Computed values

We ran PET-MAD-S 1.6+D3(BJ) (machine-learned potential) on tetragonal LiZnPS4 (I-4) (at a pressure of 1.5 GPa) and found that its mean lattice thermal conductivity at 300 K is 5.101 W/(m K), its lattice thermal conductivity across the c axis at 300 K is 4.579 W/(m K), its lattice thermal conductivity along the c axis at 300 K is 6.145 W/(m K) and its mean lattice thermal conductivity at 300 K with a single isotope of each element is 5.162 W/(m K).